Simulation summary

rutile GeO2 in P42/mnm, started as Pnnm
functional: r2SCAN
remark: doubtful: it includes the strain energy of another functional's geometry
relative energy E_rel (reference: Pbcn structure): -36.29 meV per atom

AlTaO4 in I41md, #109
functional: PBEsol
relative energy E_rel (reference: Pbcn structure): 39.28 meV per atom

cubic ZrO2 in Fm-3m
functional: rigid-ion Morse (force field)
relative energy E_rel (reference: Pbcn structure): 71.55 meV per atom

beta-MgH2 in Pa-3, #205
functional: PET-OMAD-S (machine-learned potential)
relative energy E_rel (reference: Pbcn structure): 26.21 meV per atom